First-principles data

With r²SCAN+rVV10, we obtain for Mn4NiC2As [P-6m2] a formation energy per atom of -0.06 eV atom⁻¹.